Simulation summary

Compound & Case & Theory & Remark & Result \\
\hline
pristine ($\bar{1}$11) facet of m-ZrO$_{2}$ & C atom (in C4H10N; bonded to 2 H, N and C; one of 2 alike) of reacted Ta(NtBu)(NEt2)3 (split into C12H29N3Ta (on O and Zr) and C4H10N (on Zr)), adsorbed at an areal density of 0.56/nm² & r2SCAN on r2SCAN+rVV10 geometries & other products may be lower & Bader atomic charge q(C) in the electronic ground state 0.44 e; Bader charge on core-ionised C, counting the hole's positive charge -0.72 e; increase in the adsorbate's Bader electron population with the core hole (an overestimate of the charge transfer) 0.20; spread of the C 1s initial-state shifts across like atoms (highest minus lowest) 0.06 eV \\
pristine Ru(0001) & C atom (in CH3; bonded to 3 H, and to 3 Ru of the surface; one of 3 alike) of the adsorbed product of the step AlMe2* → AlMe* + Me* (earlier: AlMe3 monomer dissociates at its bond to Me), adsorbed at an areal density of 0.99/nm² & r2SCAN on r2SCAN+rVV10 geometries & one Me had left the Al atom beforehand, which the equation doesn't show; the product may have lower forms & Bader atomic charge q(C) in the electronic ground state -0.41 e; Bader charge on core-ionised C, counting the hole's positive charge -1.19 e; increase in the adsorbate's Bader electron population with the core hole (an overestimate of the charge transfer) 0.72; spread of the C 1s initial-state shifts across like atoms (highest minus lowest) 0.07 eV \\
hydroxylated β-Ga2O3(010), with 5.8 terminal OH and 5.8 bridging OH per nm² & C atom (in CHO2; bonded to H and 2 O) of the adsorbed product of the step OH* + HCOOH → O2CH* + H2O, coverage 0.73 per nm² & r2SCAN on r2SCAN+rVV10 geometries & the product may have lower forms & Bader atomic charge q(C) in the electronic ground state 1.62 e \\
α-cristobalite SiO$_{2}$(101) with 4.9 Q³ silanols/nm² & C atom (in C5HCuF6O2; bonded to 3 F and C; one of 2 alike) of the adsorbed product of the step O-H* + Cu(hfac)2 → O-Cu(hfac)* + Hhfac, adsorbed at an areal density of 0.61/nm² & r2SCAN on r2SCAN+rVV10 geometries & the product may have lower forms & Bader atomic charge q(C) in the electronic ground state 1.89 e; Bader charge on core-ionised C, counting the hole's positive charge 0.91 e; increase in the adsorbate's Bader electron population with the core hole (an overestimate of the charge transfer) 0.18 \\